Calculated properties

[r²SCAN-D4//ωB97X-D3(BJ)] reaction Al(NCO)(g) + e⁻ → Al⁻(g) + NCO(g) (remark: not checked against measurements): 0 K thermochemical threshold energy = 4.56 eV
[RPBE//rev-vdW-DF2] HCO on Mo(111) (remark: the same calculation in rev-vdW-DF2 missed its lab check): reaction energy to form it from the gases CH4, H2O and H2 = 1.39 eV
[HSE06 on r²SCAN geometries] ZnO (hexagonal, P63mc) with 6.25% Ti occupancy on the Zn site (2.6×10²¹ cm⁻³), periodic dopants in charge state q = 0, undoped lattice parameters from r2SCAN, w/o SOC (remark: this method missed its lab check): theoretical Eg(doped) − Eg(undoped), taken between host-like band edges = -0.170 eV
[r²SCAN-D4//PBE0-D3(BJ)] the gas-phase reaction GaEt → GaH + C2H4 (remark: the same calculation in ωB97M-V missed its lab check; the saddle lies below the separated products): ΔH‡_298K for a single step = 74.3 kJ/mol
[a collision-limit estimate on ωB97M(2)//PBE0-D3(BJ)] gas-phase reaction TiCl(OiPr)3 → TiCl(OiPr)2 + OiPr (remark: not checked against measurements): maximum possible log10 k∞ at 200 °C, k∞ in s⁻¹ = -25.2, maximum possible log10 k∞ at 300 °C, k∞ in s⁻¹ = -17.3, maximum possible log10 k∞ at 400 °C, k∞ in s⁻¹ = -11.7
[r²SCAN with semicore states] a-InGaZnO4 at a low density of 5.53 g/cm³, Ga atom (bonded to 4 O at 1.80 to 1.90 Å), sample 4, generated by quenching, no defect introduced (remark: such values missed their lab check; a learned potential made the glass): ⁷¹Ga quadrupolar coupling constant C_Q = -16.5 MHz
[RPBE//rev-vdW-DF2] *CH3CH(CH3)OH → *CH3C(CH3)OH + *H on CO*-precovered Rh(111), 9.9 CO* nm⁻², simulation cell of 1.01 nm² in the surface plane (remark: the barrier may be too low, as DFT didn't follow the whole path; any barrier to entering the layer is left out): ETS − E(gas-phase reactant) = 1.82 eV
[r²SCAN+rVV10 with PBEsol's Born charges and ε∞] rutile TiO2 with 1 Zn for Ti and 2 Ta for Ti in 8 formula units, lowest arrangement found, stress-free, space group Imm2, the ideal rutile cell's axes a ≤ b, single domain at 0 K and fixed strain (remark: this method missed its lab check; functionals disagree on whether it's polar; the cell is polar, so this may be a frozen ferroelectric's response; undoped rutile TiO2 comes out much too soft): secant permittivity along c between ±1 MV/cm = 131, Pc(Ec = 1 MV/cm) − Pc(0) for a field along c = 11.54 μC cm⁻², energy storage density at 1 MV/cm along c = 5.54 J/cm³
[rev-vdW-DF2] reaction Ti(N(CH3)2)4* → Ti(N(CH3)2)3* + N(CH3)2* on Si-terminated C49-TiSi2(021) (axes a < c < b): Ti-N separation at the saddle point for the dissociating bond = 3.26 Å, magnitude of the imaginary vibrational wavenumber at the saddle point, slab kept rigid = 104 cm-1, net Bader charge on the adsorbate in the activated complex = -0.61 e, zero-point energy correction to the forward activation energy = -0.01 eV
[DFT-r2SCAN] S migration in bulk fcc Ag (remark: this method missed its lab check): diffusion barrier of the S_AgV_Ag pair = 0.53 eV, migration barrier of the S interstitial or interstitialcy = 0.47 eV
[rev-vdW-DF2] clean Si(111)-2×2 with adatoms, band of the Si-H stretch of SiH bonded to four Si (one mode per cell) at the reacting site after the step Si2H6(g) → Si2H5* + H* (at an adatom and the nearest rest atom (bare Si and bare Si)), lateral cell size 1.5 nm² (remark: the product may have lower forms): harmonic wavenumber = 2041 cm-1
[DFT-PBEsol] Hf0.5Zr0.5O2 (polar orthorhombic Pca2₁) doped with Al on 6.25% of the cation sublattice and charge-balanced by vacancies on 1.56% of O sites, fully relaxed, one Hf15Zr15Al2O63 special quasirandom structure (SQS), single-domain, x_1 along the long axis and x_3 along P, with P referenced to fluorite (remark: not checked against measurements): piezoelectric tensor component d33 = -2.2 pm/V, piezoelectric tensor component d31 = -4.9 pm/V, piezoelectric tensor component d32 = -2.5 pm/V, piezoelectric tensor component d15 = -7.0 pm/V, piezoelectric tensor component d24 = 16.3 pm/V, d33,f (clamped film, along c) = -4.26 pm/V
[LC-ωPBE-D3(BJ)/SMD//B3LYP-D4 with no outer waters] aqueous conversion of [In(CH3S)(H2O)5]²⁺ (distorted octahedral, singlet, ligand bound by 1 thiol S) to [In(CH3S)(H2O)6]²⁺ (pentagonal bipyramidal, singlet, ligand bound by 1 thiol S), balanced by liquid water; ligand, in any protonation state: methanethiolate (remark: not checked against measurements): ΔG°(25 °C) = 24.7 kJ/mol
[ωB97M-V//ωB97X-D3(BJ)] gas-phase dissociation AlMe2(Me-amd)⁻ → AlMe2 + Me-amd⁻, Me-amd: N,N'-dimethylacetamidinato (remark: not checked against measurements; the ion is at best metastable; a dipole-bound anion wouldn't show in this basis): energy of dissociation at 0 K = 2.81 eV
[r²SCAN+rVV10] M-phase (P21/c) ZrO2 (001) film with 4 layers of metal ions and vacuum on both sides, after adsorption of 2 H2O per 27 Å² on each of the two surfaces (remark: not checked against measurements): cation layer 1–2 spacing change vs. bulk (layer 1 at surface, avg. of both sides) = 1.2 %, cation layer 2–3 spacing change vs. bulk (layer 1 at surface, avg. of both sides) = 0.3 %
[DFT-r2SCAN] amorphous In-Ga oxide (In:Ga = 2:1), In atom (neighbours O at 2.02, 2.09, 2.10, 2.19 and 2.29 Å; nearest metal In at 3.22 Å; 2.44 Å from the defect) at an O vacancy (charge +2; the missing O was bonded to 1 In and 2 Ga; nearest metals Ga at 2.1 Å, In at 2.4 Å, Ga at 2.6 Å, In at 3.3 Å and In at 3.3 Å) (remark: such values missed their lab check, which had only other elements; a learned potential made the glass): ¹¹⁵In quadrupolar coupling constant C_Q = -310 MHz, EFG asymmetry parameter η = 0.51
[DFT-r2SCAN] monoclinic hafnium oxide, N–Mg defect pair (N_O–Mg_Hf), energetically preferred configuration in each charge state (remark: not checked against measurements): relaxation volume at charge +1, Fermi level at the top of the valence band = 3.0 Å^3, relaxation volume in charge state +1 with the Fermi level at the conduction band minimum = 3.8 Å^3, linear strain dependence of the formation energy under in-plane biaxial tension on (001), defect charge +1, Fermi level pinned at the valence band edge = -128 meV/%, slope of defect formation energy vs. tensile strain, uniaxial stress along [100], charge +1, Fermi level at the valence band edge = -79 meV/%
[ωB97M-V//ωB97X-D3(BJ)] F⁻ production by DEA to gas-phase RuHF3 with RuHF2 as the neutral fragment (remark: not checked against measurements; a ground state's spin is unsure): 0 K thermochemical threshold energy = -0.14 eV
[DFT-PBEsol] SrRh6As4 (space group No. 187), geometry optimized at the r²SCAN level: mean Fermi velocity vF = 3.46 ×10⁵ m/s
[r²SCAN-D4//rev-vdW-DF2] solid Ga2(NMe2)4(Me)2, molecular crystal, P21/c, Z = 4 (primitive cell), ordered model of the disordered structure (remark: the same calculation in rev-vdW-DF2 missed its lab check on differences between like compounds; melting and decomposition are ignored; this method overstates metal-organics' vapor pressures, on average over tenfold): common logarithm of the equilibrium vapor pressure in Pa at 25 °C = -0.1, common logarithm of the equilibrium vapor pressure in Pa at 75 °C = 2.4, common logarithm of the equilibrium vapor pressure in Pa at 125 °C = 4.2, sublimation point at 1 Torr = 343 K
[DFT-r2SCAN] amorphous In-Zn-O with In:Zn = 1:3, O atom (bonded to 2 In and 2 Zn; 3.35 Å from the defect) (the lower in coupling of 2 such) at interstitial H (charge -1; as a hydroxyl; nearest metals Zn at 2.3 Å, Zn at 2.4 Å, In at 2.7 Å, Zn at 2.7 Å and Zn at 2.8 Å) (remark: such values missed their lab check; a learned potential made the glass; it may ionize in a larger cell; metals trap two of the electrons, and in HSE06 such forms are almost never as stable as charge +1; the sign means little, as η is near 1): C_Q (e²qQ/h) of ¹⁷O = -1.76 MHz, EFG asymmetry parameter η = 0.91
[DFT-r2SCAN] copper dialuminide (space group No. 140), freestanding 0.99 nm thick membrane with (110) surface orientation, made, 9 atomic planes, both surfaces truncated at the Al plane 1.35 Å above the next Al plane, ordered array of 4.9 N adatoms per nm² on the upper surface: geometry-optimised interlayer separation (layers 1 and 2 from the top) = 1.356 Å, geometry-optimised interlayer separation (layers 2 and 3 from the top) = 0.925 Å, geometry-optimised interlayer separation (layers 3 and 4 from the top) = 0.860 Å
[HSE06 on r²SCAN geometries] amorphous In-Ga-Zn oxide (In:Ga:Zn = 1:4:1), O atom (bonded to 1 In and 2 Ga; 3.10 Å from the defect) at an O vacancy (charge 0; the missing O was bonded to 3 Ga; nearest metals Ga at 1.5 Å, Ga at 1.7 Å, Ga at 2.3 Å, Ga at 3.1 Å and Zn at 3.1 Å) (remark: such values missed their lab check; a learned potential made the glass): C_Q (e²qQ/h) of ¹⁷O = 5.85 MHz
[transition-state theory on HSE06-D3(BJ)//r²SCAN+rVV10] H-terminated Si0.75Ge0.25(001)-(2×1), pseudomorphically strained to Si (−1.0%), reaction H* + H* → H2(g) (recombinative desorption) at neighbouring atoms of two dimers in one row (Ge-H and Ge-H), 2.36 nm² slab cell (remark: r2SCAN+rVV10 missed its lab check on barriers; one random arrangement of the alloy): decadic logarithm of the kinetic constant for passing over the barrier, k in s⁻¹, at 400 °C = 1.6, decadic logarithm of the kinetic constant for passing over the barrier, k in s⁻¹, at 600 °C = 4.6, decadic logarithm of the kinetic constant for passing over the barrier, k in s⁻¹, at 800 °C = 6.5, decadic logarithm of the kinetic constant for passing over the barrier, k in s⁻¹, at 1000 °C = 7.8
[PBE0-D3(BJ)//ωB97X-D3(BJ)] gas-phase DEA reaction FeCl2(CO)3 + e⁻ → FeCl(CO)3⁻ + Cl (remark: not checked against measurements; a ground state's spin is unsure): 0 K thermochemical threshold energy = -0.03 eV
[DFT-r2SCAN] t-phase ZrO2 (P42/nmc) with 12.5% Al (cation-site basis) and 3.12% compensating O vacancies (O-site basis), zero stress, one Zr28Al4O62 special quasirandom structure (SQS) (remark: not checked against measurements; the tetragonal cell is distorted, and is tetragonal only on average): short lattice constant of the pseudocubic cell = 5.059 Å, middle pseudocubic lattice parameter = 5.089 Å, longest pseudocubic axis = 5.174 Å
[rev-vdW-DF2] an adlayer of CH3C on Si-terminated CoSi2(111), 1.12 nm² cell (remark: not checked against measurements; the surface itself rearranges): adlayer formation energy per adsorbate at 3.6/nm², with gaseous CH4 and H2 as reference states = 2.31 eV, adlayer formation energy per adsorbate at 5.4/nm², with gaseous CH4 and H2 as reference states = 2.30 eV, adlayer formation energy per adsorbate at 6.3/nm², with gaseous CH4 and H2 as reference states = 2.29 eV, adlayer formation energy per adsorbate at 7.2/nm², with gaseous CH4 and H2 as reference states = 2.33 eV, adlayer formation energy per adsorbate at 8.1/nm², with gaseous CH4 and H2 as reference states = 2.33 eV
[rev-vdW-DF2] the reaction TaCp(CO)* → Ta(CO)* + (Cp)* on Al-terminated Al3Ta(110) (remark: this method missed its lab check; only an estimate, as no saddle converged): forward activation barrier from the adsorbed reactant = 2.64 eV
[PBEsol ΔSCF on r²SCAN geometries] amorphous SiO2 film with W(110) top and bottom electrodes and 1.8 × 10¹⁴ cm⁻² of extra oxygen, Si atom (bonded to 4 O at 1.60 to 1.65 Å; 3.3 Å into the amorphous SiO2 from the electrode's outer plane) in a stack (remark: atoms' shifts narrowly missed their lab check; one small model of the interface; the stack has a lower, rebuilt form; the oxide's binding energies are probably too high): binding energy of the silicon 2p core level from the Fermi energy, calibrated using one experimental line = 102.90 eV
[scalar-relativistic PBE0] an isolated pair of neutral O and Pd atoms, lowest electronic state found, head-on collision, by centre-of-mass energy (remark: not checked against measurements): distance of closest approach r0 at E = 1000 eV = 0.4506 Å, distance of closest approach r0 at E = 3000 eV = 0.2929 Å
[DD-RSH-CAM] 2H-tungsten diselenide, Ge dopant on a Se site (Ge_Se): 0–0 transition energy for electron capture starting from charge state 0 = 1.01 eV, structural relaxation energy after a defect of charge 0 captures an electron = 0.31 eV, average vibrational quantum for electron capture by a centre of charge 0 = 21 meV, lower limit on the Huang–Rhys factor for electron capture by a center of charge 0 = 14.6, classical barrier height Eb for radiationless electron capture at defect charge 0 = 0.39 eV, vertical emission energy for radiative electron capture by the 0 state = 0.70 eV
[r²SCAN + Landauer transport] bcc molybdenum (110) junction with an approximately 10 Å thick melt-quenched W2C film at the interface, small samples, N = 3, lowest-energy one taken, film stack named from the bottom layer upward, close-packed directions parallel (remark: this method missed its lab check on sharp joins of pure metals; a learned potential made the glass; the film has reacted with the leads): specific resistance = 2.57 fΩ m², average reflection probability R = 74.8 %, G/A (Landauer) = 0.2914 ×10¹⁵ S/m²